Crystal	Space group	Functional	Result
PbNp(PO4)2	R-3	HSE	computed band gap 3.99 eV
Ag6MnF12	R-3	r2SCAN+U	plasma frequency 0.67 eV; rms Fermi velocity 0.77 ×10⁵ m/s; resistivity times mean free path 91.4 ×10⁻¹⁶ Ω m²; lowest plasma frequency 0.52 eV; highest plasma frequency 0.73 eV; resistivity times mean free path along best axis 78.4 ×10⁻¹⁶ Ω m²